compound; case; functional; remark; result
a shorted capacitor of wurtzite AlN (0001) between Mo(110) electrodes; 8 cation planes thick, bcc Mo strained to fit the film, abrupt single-domain model, polarized from bottom to top, with one N moved from the film's outermost layer into the electrode at the bottom interface, one per 42 Å², neutral cell; r2SCAN+rVV10; not checked against measurements; "relaxed d_min(vac–N) 2.91 Å; relaxed d_min(vac–Mo) 1.88 Å; relaxed d_min(vac–Al) 1.69 Å; distance from the moved N to the nearest Mo (after relaxation) 1.94 Å"
short-circuited Al(111)/wurtzite AlN(0001)/Al(111) capacitor; 8 cation planes thick, fcc Al strained to fit the film, abrupt single-domain model, polarized from bottom to top, with one N moved from the film's outermost layer into the electrode at the bottom interface, one per 58 Å², neutral cell; r2SCAN+rVV10; "not checked against measurements; an electrode reconstructed"; "relaxed d_min(vac–N) 2.94 Å; relaxed d_min(vac–Al) 1.77 Å; distance from the moved N to the nearest Al (after relaxation) 1.89 Å"